DFT-PBEsol predicts that Ta3BiN4O4 (Cm) (remark: doubtful) has a direction-averaged hole mass m_h (harmonic mean) of 1.299 m_0. BLYP gives β-HgS a Hill shear modulus of 14.80 GPa, an E_VRH of 39.64 GPa, a C11 of 51.46 GPa, a C12 of 35.83 GPa, a C44 of 22.66 GPa and a Poisson's ratio (Voigt–Reuss–Hill average) of 0.339. In experiments on it, the C11 is 81.3 GPa (β, 300 K), the C12 is 62.2 GPa (β, 300 K) and the C44 is 26.4 GPa (cubic).